Calculated properties

Task: estimate the r²SCAN+rVV10 result for a top Hf atom (originally bonded to 6 F) carrying 3 OiPr (the surface has 3 F fewer) on (100) surface of HfF4 (cell area 1.52 nm²) (remark: a state may be metastable).
Answer: Bader charge of the Hf atom 2.77 e, total Bader charge of the ligands -1.74 e, outward displacement of the Hf atom 0.19 Å, length of the Hf atom's shortest bond to the surface 2.19 Å and number of the Hf atom's remaining bonds to the surface 4